When the reaction Cd* + 2 F* + CH3COOH(g) → Cd vacancy + CdF(CH3COO)(g) + HF(g) at a top Cd atom (originally bonded to 7 F) on CdF2(111) facet (periodic surface cell, 1.50 nm² in area) is calculated with rev-vdW-DF2//r²SCAN+rVV10 (remark: r2SCAN+rVV10 missed its lab check on which materials etch), the overall reaction energy per atom removed is 3.51 eV. We ran HSE06 on r²SCAN+rVV10 geometries on layered hexagonal phase of Zn0.67Mg0.33O with a beryllium cation fraction of 8.33%, constrained to stay flat (cell and ions relaxed to zero stress, single Zn28Mg16Be4O48 SQS cell) (remark: not checked against measurements) and found that its relative energy (wurtzite phase = 0) is 92.5 meV per formula unit. We ran PBE0-D3(BJ)/SMD//B3LYP-D4 on Ga–N bond cleavage in GaCl2(H2O)-NH2 (a cluster model of GaN) by HF in aqueous solution (extra explicit waters: 3, etchant: 1 M, path: new group binds to the metal first) (remark: this method missed its lab check; includes the metal's uptake of water; the metal may hold too few waters) and found that its free energy of the pre-reaction complex with respect to the isolated reactants at 25 °C is 9.2 kJ/mol, its Gibbs free energy difference ΔG at 25 °C of transition state 1 (Ga-F formation accompanied by H transfer) with respect to the sum of the isolated reactants is 36.3 kJ/mol, its free energy at 25 °C of the intermediate with the bond unbroken and a new non-aqua ligand on the metal centre, relative to the isolated reactants is -0.6 kJ/mol, its G_rel of transition state 2 (H transfer and Ga–N bond rupture, 25 °C, zero at the isolated reactants) is 48.8 kJ/mol and its product-complex free energy at 25 °C, referenced to the free reactants is -10.0 kJ/mol. We ran PBE0-D3(BJ)//ωB97X-D3(BJ) on the gas-phase dissociation CFBrI2 → CFI2 + Br (remark: not checked against measurements) and found that its energy required to break the bond at T = 0 K is 2.37 eV. When butanal adsorbed on amorphous WO3 with 4.1 OH/nm² (model of the native oxide on W) (1.46 nm² of surface per supercell) is calculated with transition-state theory on HSE06-D3(BJ)//r²SCAN+rVV10 (remark: not checked against measurements; one patch of a glass that a learned potential made), the activation energy of non-dissociative desorption at 250 °C (Arrhenius) is 0.87 eV, the log10(k_des/s⁻¹) for molecular desorption at 150 °C is 6.9, the log10(k_des/s⁻¹) for molecular desorption at 250 °C is 8.9, the log10(k_des/s⁻¹) for molecular desorption at 350 °C is 10.3 and the log10(k_des/s⁻¹) for molecular desorption at 450 °C is 11.2. We ran r²SCAN+rVV10 on a gain peak (mostly the scissor of NH2 bonded to Si) in the infrared difference spectrum (after less before, reacting groups only, field normal to the surface, 20 cm-1 line width) of the step NH3(g) → NH2* + H* (at two bonded surface atoms (bare Si and bare Si)) on otherwise H-terminated Si(110) (computational cell 1.3 nm² in area) (remark: the product may have lower forms) and found that its harmonic vibrational frequency is 1564 cm-1. We ran optB88-vdW//rev-vdW-DF2 on CF2C(O)O adsorbed on the Cu (111) facet (remark: the same calculation in rev-vdW-DF2 missed its lab check) and found that its formation energy referenced to gas-phase H2O, CH4, HF and H2 is 4.70 eV. We ran optB86b-vdW on r²SCAN geometries on a Ru dopant on an Al site (Ru_Al) in tetragonal CuAl2 (copper dialuminide) in I4/mcm, No. 140 (remark: not checked against measurements) and found that its Ru impurity formation energy, referenced to bulk Ru and bulk Al is 0.27 eV. When the gas-phase reaction GeH2(AsH3) → GeH2 + AsH3 is calculated with r²SCAN-D4//PBE0-D3(BJ) (remark: not checked against measurements), the bond dissociation enthalpy at 298 K is 82.2 kJ/mol. We ran LAK on r²SCAN+rVV10 geometries on 2H-MoSe2:Br (P63/mmc, [Br] = 5.0×10²⁰ cm⁻³, 1.56% of Se sites) (layered bulk, periodic dopants (q = 0), undoped r2SCAN+rVV10 cell, w/o SOC) (remark: the same calculation in HSE06 missed its lab check) and found that its calculated bandgap shift of the undoped host with the same number of added electrons and a uniform compensating background is 0.001 eV. We ran r²SCAN + defect scattering theory on a C dopant on a Si site (C_Si) in tetragonal Ta2Si (ditantalum silicide) in I4/mcm, No. 140 (remark: not checked against measurements; spin-orbit coupling would change it) and found that its direction-averaged residual resistivity per atomic percent in the dilute limit is 15.0 μΩ cm per at.%, its Δρ0,a/c in the dilute limit is 18.1 μΩ cm per at.% and its residual resistivity increase per at.% of defects along [001], dilute limit is 8.60 μΩ cm per at.%. We ran BEEF-vdW + harmonic transition-state theory on rescaled rev-vdW-DF2 geometries and vibrations on diffusion of subsurface B toward the Si-terminated CoSi2(111) surface (2.0 B nm⁻², initial state: lowest-energy site 2.58–5.16 Å deep, final state: lowest-energy site ≤ 2.58 Å deep) (remark: not checked against measurements; the thin clean slab is slightly more stable with its upper planes slid) and found that its log₁₀[k(200 °C)/s⁻¹] is 8.6, its log₁₀[k(300 °C)/s⁻¹] is 9.4 and its log₁₀[k(400 °C)/s⁻¹] is 10.0. When an antiparallel bilayer of ZrSe2 on GaSe sliding from AbbA BaC to AbbA CbA stacking (sites lettered from the bottom, anions in capitals, strained to a common lattice) is calculated with optB86b-vdW (remark: not checked against measurements; sensitive to the choice of valence shells), the interlayer binding energy (in AbbA CbA stacking) is 21.30 meV/Å², the sliding barrier (out of AbbA CbA stacking) is 28.31 meV per unit cell, the sliding barrier per area (out of AbbA CbA stacking) is 2.302 meV/Å², the sliding barrier (out of AbbA BaC stacking) is 6.00 meV per unit cell and the peak interlayer shear stress (out of AbbA CbA stacking) is 452 MPa. When thermal ALD of Al3Sc on Al/Sc-terminated Al3Sc(111) from Sc(Me-amd)Cp2, then Al(CH3)3 (doses: 10 Pa for 2 s then 100 Pa for 10 s, with 5 s purges, Me-amd: N,N'-dimethylacetamidinate) is calculated with a mean-field microkinetic model on RPBE//rev-vdW-DF2 (worse than guessing on published processes) (remark: this model missed its lab check; the model has no sink for the precursor's carbon, so any that stays limits growth; the cycles deposit an excess of the co-reactant's metal, with solid C favoured; the co-reactant alone keeps depositing its own metal), the net growth per cycle (GPC) of Al at 400 °C is 2.5 atoms/nm² and the net growth per cycle (GPC) of Sc at 400 °C is 0.00 atoms/nm². We ran r²SCAN+rVV10 on Ti on W's site beside O on Se's site in free-standing monolayer 2H-WSe2 (remark: depends on the cell's size; such values missed their lab check) and found that its (+1/0) donor level above the valence band is -0.22 eV, its (+1/0) donor level below the conduction band is 1.92 eV and its Fermi-level position of the +1/0 charge-state transition, with the vacuum level as zero is -5.56 eV. We ran r²SCAN-D4//PBE0-D3(BJ) on the gas-phase reaction SeH(hmds) → SeH + hmds (hmds: bis(trimethylsilyl)amido) (remark: not checked against measurements) and found that its bond dissociation enthalpy at 298 K is 230.6 kJ/mol. When wurtzite AlN with Ga on 16.7% of the cation sites and La on 16.7% of the cation sites (stress-free, one quasi-random Al32Ga8La8N48 cell) is calculated with r2SCAN (remark: the same calculation in r2SCAN+rVV10 missed its lab check), the piezoelectric coupling coefficient kt^2 is 3.3 %. We ran RPBE on rescaled rev-vdW-DF2 geometries on substitutional Mn at a lattice site 0.7 Å below the stepped Mo(321) surface (remark: the same calculation in rev-vdW-DF2 missed its lab check on pure metals) and found that its energy change on replacing one Mo with Mn (free-atom Mn and solid Mo references) is -3.21 eV. When the reaction dmap* → CH3N(CH3)CH2C(CH3)O* + H* on Ni/Si-terminated NiSi(010) (axes b < a < c) (dmap: 1-dimethylamino-2-propoxide) is calculated with optB88-vdW//rev-vdW-DF2 (remark: the same calculation in rev-vdW-DF2 missed its lab check; the barrier may be too low, as DFT didn't follow the whole path), the energy barrier for the surface reaction from the adsorbed initial state is 1.14 eV. When a Ga atom (neighbours O at 1.78, 1.80 and 1.82 Å; nearest metal Ga at 2.55 Å; 1.87 Å from the defect) at an O vacancy (charge +1; the missing O was bonded to 3 Ga; nearest metals Ga at 1.9 Å, Ga at 1.9 Å, Ga at 2.2 Å, Ga at 2.9 Å and Zn at 3.4 Å) in a-InGaZnO4 (cooling rate 3 K/ps) is calculated with HSE06 on r²SCAN geometries (remark: a learned potential made the glass; this form is never the stable one in HSE06), the atomic s spin population ρs in the PAW sphere is 0.017 electrons, the p-orbital spin population in the atom's PAW sphere is 0.065 electrons and the d-orbital spin population in the atom's PAW sphere is 0.030 electrons. When the reaction O-H* + HfCpCl3 → O-Hf(C5H5)Cl2* + HCl (HfCpCl3 = trichloro(cyclopentadienyl)hafnium) at a full inhibitor layer of bis(dimethylamino)dimethylsilane (bound by SiMe2(NMe2)2 + H* → SiC4H12N* + C2H7N; 1.7 per nm²) on a-HfO2 with a surface OH coverage of 6.7 per nm² (A = 1.19 nm², P = 10 Pa) is calculated with transition-state theory on optB88-vdW//r²SCAN+rVV10 (remark: not checked against measurements; from a constrained structure, not a true saddle; one patch of a glass that a learned potential made; with estimated vibrations), the base-10 logarithm of the per-site net rate in s⁻¹ at 150 °C, assuming no competing reactions is -6.4, the base-10 logarithm of the per-site net rate in s⁻¹ at 250 °C, assuming no competing reactions is -5.1 and the base-10 logarithm of the per-site net rate in s⁻¹ at 350 °C, assuming no competing reactions is -4.2. We ran PBEsol on Pt grown pseudomorphically on Ag(100) (remark: the same calculation in r2SCAN+rVV10 missed its lab check on wetting) and found that its ΔE per atom for adding monolayer 1 from unstrained bulk metal (< 0 for wetting) is 0.68 eV, its incremental formation energy per atom of layer 2 vs. unstrained bulk metal is 0.07 eV, its incremental formation energy per atom of layer 3 vs. unstrained bulk metal is -0.03 eV, its γ(1 ML/substrate) − γ(bare substrate), with μ_metal = E_bulk is 1.32 J m-2 and its energy per atom for the first ML to go subsurface, under the outermost substrate layer is -0.58 eV. We ran r²SCAN+rVV10//rev-vdW-DF2 on HF* dissociation to F* and H* on the Al/Ni-terminated NiAl(110) surface (remark: the same calculation in rev-vdW-DF2 missed its lab check) and found that its energy barrier for the surface reaction from the adsorbed initial state is 0.10 eV and its apparent activation energy relative to the gas-phase reactant is -0.17 eV. We ran r²SCAN on r²SCAN+rVV10 geometries on the adsorbed product of the step SiMe3(NMe2) → SiMe3* + NMe2* on pristine AlN (10-10) facet (surface concentration Γ = 1.08 nm⁻²) (remark: the product may have lower forms) and found that its adsorption-induced vacuum level shift ΔE_vac (relative to the surface without adsorbate) is -0.42 eV. We ran scalar-relativistic r²SCAN on a two-atom system of uncharged O and Bi in free space (lowest-energy state found, μ > 0 for Bi(δ+) polarity) and found that its dipole moment with the atoms 0.2 Å apart is 0.86 D, its dipole moment with the atoms 0.25 Å apart is 0.62 D, its dipole moment with the atoms 0.3 Å apart is 0.60 D, its dipole moment with the atoms 0.35 Å apart is 0.64 D, its dipole moment with the atoms 0.4 Å apart is 0.39 D and its dipole moment with the atoms 0.45 Å apart is 1.00 D. We ran CCSD(T)//ωB97X-D3(BJ) on F⁻ formation from gaseous PtF3 by electron-induced ion-pair dissociation, leaving PtF2⁺ (remark: not checked against measurements) and found that its 0 K thermochemical threshold energy is 10.38 eV. We ran r²SCAN+rVV10 + harmonic transition-state theory on rescaled r²SCAN geometries and vibrations on O diffusing interstitially in hexagonal TaN (tantalum nitride) in P-6m2, No. 187 (fastest diffusion direction [001], 1 bar O2, dilute limit assumed, compound formation neglected) (remark: not checked against measurements; a lower path may have been missed) and found that its log₁₀[Φ/(atoms m⁻¹ s⁻¹)] at 100 °C is -39.9, its log₁₀[Φ/(atoms m⁻¹ s⁻¹)] at 400 °C is -14.2 and its log₁₀[Φ/(atoms m⁻¹ s⁻¹)] at 800 °C is -2.3. When the splitting of surface-bound NO into adsorbed nitrogen and oxygen atoms on Al-terminated Al3Ta(110) is calculated with rev-vdW-DF2 (remark: not checked against measurements), the ΔrE for separately adsorbed species is -3.21 eV. When the reaction O-H* + SnI4 → O-SnI3* + HI (first ligand exchange) on hydroxylated rutile SnO2(110), with 4.7 terminal OH and 4.7 bridging OH per nm² (1.29 nm² cell) is calculated with r²SCAN+rVV10 (remark: sensitive to the slab's thickness), the ΔZPE_ads before reaction is 0.01 eV. When the Co interstitial (Co_i) in beta-gallium oxide is calculated with r²SCAN with HSE06 band edges (remark: a lower state may be missing; less sure for a partly filled d or f shell; an unsure finite-size correction; the host's gap may be too narrow), the (+3/+2) triple donor level above the valence band is 1.39 eV and the (+3/+2) triple donor level below the conduction band is 2.80 eV. When F2 on an amorphous SiO2 surface with an Si-CH3 density of 4.1 nm⁻² (molecular adsorption, coverage 0.69 nm⁻²) is calculated with rev-vdW-DF2//r²SCAN+rVV10 (remark: not checked against measurements; one small patch, and a learned potential made the glass; at best metastable, as a reacted form is lower in r2SCAN+rVV10), the adsorption energy, defined as E(adsorbate/surface) − E(surface) − E(free adsorbate) is -0.15 eV. When a freestanding Hf0.5Zr0.5O2 membrane with (011) faces and 8 cation layers, derived from the polar oIII polymorph (Pca2_1) (polar axis c, Hf and Zr in alternate planes, with 1 × (O replaced by NH) on each face per 37 Å² cell, faces named by its polarization as cut) is calculated with one-shot HSE06 on r²SCAN+rVV10 orbitals and geometries (remark: not checked against measurements; the film left that phase as it relaxed, and what it became depends on the search; rough, as the bare film leaves this phase), the surface functionalization energy per O replaced by NH (from the bare film, reactant NH3, byproduct H2O, negative if downhill) is 1.149 eV.